| Formula | Space group | Theory | E_form [eV/atom] |
|---|---|---|---|
| tetragonal BaCuGa6 | P4/mmm, tetragonal | DFT (r2SCAN) | -0.35 |
| monoclinic FeLaO6SnSr | Pc, monoclinic | r²SCAN+U | -2.69 |
| SmMoO4 | C2/c | r²SCAN+U | -2.88 |
| triclinic O6Ti2Zr | P1, triclinic | DFT (r2SCAN) | -3.43 |
| cubic AmFr2I6Na | Fm-3m, cubic | r²SCAN+rVV10 | -1.55 |
| monoclinic AtSSr | C2/m, monoclinic | r²SCAN+rVV10 | -1.64 |
| Fe2Pd2Pt5 | C2/m | DFT (r2SCAN) | -0.19 |
| cubic Cu2MnZn | Fm-3m, cubic | DFT (r2SCAN) | -0.08 |
| monoclinic AlInSe2Te2Zn | C2, monoclinic | r²SCAN+rVV10 | -0.66 |
| orthorhombic lanthanum carbonate hydroxide (La(CO3)(OH)) | P2_12_12_1, orthorhombic | DFT (r2SCAN) | -2.35 |
| orthorhombic Ba3Ge4Mg4 | Immm, orthorhombic | DFT (r2SCAN) | -0.55 |
| orthorhombic BaCoPuSe3 | Cmcm, orthorhombic | r²SCAN+rVV10 | -1.62 |
| monoclinic Br5HgMgRb | C2/c, monoclinic | r²SCAN+rVV10 | -1.32 |
| trigonal C3N3Si2Ti8 | P-3m1, trigonal | DFT (r2SCAN) | -1.28 |
| orthorhombic Mo6NbTa5 | Immm, orthorhombic | DFT (r2SCAN) | -0.19 |
| tetragonal AgAu2Pd | P4/mmm, tetragonal | DFT (r2SCAN) | -0.12 |
| tetragonal Al4Sc3Ti | P4/mmm, tetragonal | DFT (r2SCAN) | -0.43 |
| hexagonal Ga3NbTi5 | P6_3/mcm, hexagonal | DFT (r2SCAN) | -0.47 |
| hexagonal GeHf3Si2Ti3 | P-62m, hexagonal | DFT (r2SCAN) | -0.77 |
| monoclinic CuPd2Pt8 | C2/m, monoclinic | DFT (r2SCAN) | 0.01 |
| LuAM (LuAM) | - | DFT (r2SCAN) | -3.66 |
| orthorhombic BaCoN | Pnma, orthorhombic | DFT (r2SCAN) | -0.55 |
| trigonal NiPt3Se6Tl2 | P-3m1, trigonal | DFT (r2SCAN) | -0.49 |
| K2InCl3 | Pmmn | r²SCAN+rVV10 | -1.84 |